{"compound": "Zn2MgCd3O6", "space_group": "P31m, no. 157", "system": "-0.5% uniaxial strain along [11-20]", "method": "PBE0@PBE", "computed E_g [eV]": 2.5}
{"compound": "AlGa2InO6", "space_group": "R3, no. 146", "method": "DFT (r2SCAN)", "computed E_g [eV]": 3.6}